Calculated properties

formula & case & theory & remark & result \\
\hline
H2* → 2 H* on CH2CHCH2-precovered Ir(111) (2.9 CH2CHCH2/nm²) & simulation cell of 1.03 nm² in the surface plane & harmonic transition-state theory on optB88-vdW//rev-vdW-DF2 & the same calculation in rev-vdW-DF2 missed its lab check on clean surfaces' barriers; the saddle is mainly another motion than the bond's breaking & log10(k1/s⁻¹), forward step, T = 200 °C 11.3; log10(k1/s⁻¹), forward step, T = 300 °C 11.5; log10(k1/s⁻¹), forward step, T = 400 °C 11.7; log10 of the reverse rate constant in s⁻¹ at 300 °C, per site at unit coverages 6.0; decadic logarithm of the reactive sticking coefficient at 300 °C in the absence of blocking by the layer -1.2 \\
splitting of chemisorbed CH2N into adsorbed CH2 and a nitrogen adatom on Si-terminated CoSi2(111) & - & harmonic transition-state theory on RPBE//rev-vdW-DF2 & - & log10(k1/s⁻¹), forward step, T = 200 °C -8.0; log10(k1/s⁻¹), forward step, T = 300 °C -4.4; log10(k1/s⁻¹), forward step, T = 400 °C -1.9 \\
reaction Mo((CH3)3CNH)(NH2)* + H* → Mo(NH2)* + (CH3)3CNH2* on Mo/N-terminated β-Mo2N(001) & - & harmonic transition-state theory on optB88-vdW//rev-vdW-DF2 & the same calculation in rev-vdW-DF2 missed its lab check on barriers; the program warned about an electronic state; only an estimate, as no saddle converged & log10 of the forward rate constant in s⁻¹ at 200 °C, per site at unit coverages -8.0; log10 of the forward rate constant in s⁻¹ at 300 °C, per site at unit coverages -4.2; log10 of the forward rate constant in s⁻¹ at 400 °C, per site at unit coverages -1.6 \\
the reaction cyclo[C(CCH2)CCHCHCH]* → cyclo[C(C)CCHCHCH]* + CH2* on Ni/Si-terminated NiSi(111) & - & harmonic transition-state theory on r²SCAN+rVV10//rev-vdW-DF2 & the same calculation in rev-vdW-DF2 missed its lab check on barriers; the barrier may be too low, as DFT didn't follow the whole path & log10(k1/s⁻¹), forward step, T = 200 °C -3.1; log10(k1/s⁻¹), forward step, T = 300 °C -0.2; log10(k1/s⁻¹), forward step, T = 400 °C 2.0 \\